First-principles data

MACE-MPA-0 (machine-learned potential) run on ZnHg₃Te₄ [R3m] finished: ΔHf = -0.3 eV/atom
DFT-PBEsol run on Sc₄CO [P2/m] finished: ΔHf = -1.3 eV/atom
DFT-HSE06 run on magnesium germanium diphosphide [I-42d] finished: ΔHf = -0.4 eV/atom
DFT-HSE06 run on LiMg₂AlSe₄ [I-4] (remark: doubtful: it includes the strain energy of another functional's geometry) finished: ΔHf = -1.3 eV/atom
DFT-r2SCAN run on Ca4As2ClBr [P2/m] finished: ΔHf = -1.9 eV/atom
r2SCAN+SOC run on LuNbS₄ [C2/c] (remark: doubtful: it includes the strain energy of another functional's geometry) finished: ΔHf = -1.5 eV/atom
optB88-vdW run on Ba2Al7Ge [P-4m2] finished: ΔHf = -0.4 eV/atom
DFT-HSE06 run on TaRhZn2 [P4mm] finished: ΔHf = -0.4 eV/atom
DFT-HSE06 run on Fe₂CoIr₆ [P-31m] finished: ΔHf = -0.1 eV/atom
DFT-PBEsol run on LiMnSb [P4/nmm] (remark: not the ground state) finished: ΔHf = 0.0 eV/atom
DFT-r2SCAN run on Al₅P₂As₃ [I-4m2] finished: ΔHf = -0.7 eV/atom
DFT-PBEsol run on La₂RhCuC [P4/mmm] finished: ΔHf = -0.2 eV/atom